DFT results

r2SCAN+rVV10 predicts that atomic O adsorbed on bare monoclinic ZrO2(001) (coverage 0.93 per nm²) (remark: the surface is metastable, as it has a lower form) has a shortest bond from adsorbate O to surface Zr of 2.10 Å and a shortest bond from adsorbate O to surface O of 1.48 Å.